We ran DFT (r2SCAN) on an O atom (bonded to 1 In, 1 Ga and 1 Zn; 2.97 Å from the defect) at an O vacancy holding two H (charge 0; as two H on metals; the missing O was bonded to 1 In, 1 Ga and 2 Zn; nearest metals In at 2.1 Å, Zn at 2.1 Å, Zn at 2.1 Å, Ga at 2.5 Å and Zn at 3.4 Å) in non-crystalline In–Ga–Zn oxide with [In]:[Ga]:[Zn] = 1:1:2 (remark: not checked against measurements; a learned potential made the glass; with the core hole its sign may differ) and found that its O 1s XPS binding energy shift (initial-state approximation) referenced to the mean of all O sites in the defect-free film is 0.32 eV and its O 1s binding energy shift without final-state effects, relative to the same atom in the absence of the defect is 0.17 eV.
We ran LAK on r²SCAN geometries on an In atom (bonded to 6 O; 3.66 Å from the defect) at an O vacancy holding one H (charge -1; as H on metal; the missing O was bonded to 2 Ga and 1 Zn; nearest metals Ga at 1.5 Å, Ga at 1.5 Å, Zn at 2.1 Å, Zn at 3.5 Å and Zn at 3.6 Å) in non-crystalline In–Ga–Zn oxide with [In]:[Ga]:[Zn] = 1:4:1 (remark: such values missed their lab check, which had only other elements; a learned potential made the glass; metals trap two of the electrons, and in HSE06 such forms are almost never as stable as charge +1) and found that its ¹¹⁵In C_Q is 91 MHz.
We ran r²SCAN+rVV10 on the reaction Sn-O + NH3 → Sn-NH2 + H-O of one molecule with one Sn-O bond in amorphous SnO2 (at one 2.04 Å bond picked for a low product, with the attacked Sn bonded to 6 O, and the leaving O to 2 Sn at an angle of 141° to the bond, with the molecule beside it, before it reacts) (remark: a learned potential made the glass; other bonds change too) and found that its q_Bader(attacked Sn) is 2.54 e, its AIM charge on the departing oxygen atom is -1.28 e, its net Bader charge on the reacting molecule's N is -1.38 e and its Bader charge q(H) of the transferred atom is 0.54 e.
When a surface Al atom (bonded to 6 Ni and 2 Al, and to N of the adsorbate; 0.2 Å above the adsorbate-free surface's top heavy atom) beside intact adsorbed EtNH2 on clean (110) surface of NiAl (coverage 1.08 per nm²) is calculated with PBEsol ΔSCF on r²SCAN+rVV10 geometries (remark: its lab check passed, but had no case like this), the Al 2p3/2 binding energy shift relative to the substrate peak is 0.31 eV.